Simulation summary

| crystal | space group | system | method | work function [eV] |
|---|---|---|---|---|
| Ti6Al2N (10-11) | #164 | a half-occupied layer of Ti termination above TiAl | r²SCAN | 3.76 |
| Tm2Mn3Si5 | P4/mnc | (100) surface, ending in Mn over 3 Si | r²SCAN | 3.99 |